{"compound": "(Zn, Sb) co-doped rutile TiO₂ with 2 Zn and 4 Sb on Ti sites in 12 formula units", "system": "lowest arrangement found, stress-free, space group Cmmm, the ideal rutile cell's axes a ≤ b", "method": "PBEsol on r²SCAN+rVV10 geometries", "remark": "not checked against measurements", "mean Born effective charge of Ti along a [e]": 4.95, "mean Born effective charge of Ti along b [e]": 4.95, "mean Born effective charge of Ti along c [e]": 6.78, "mean Born effective charge of Sb along a [e]": 6.00, "mean Born effective charge of Sb along b [e]": 6.00, "mean Born effective charge of Sb along c [e]": 5.17}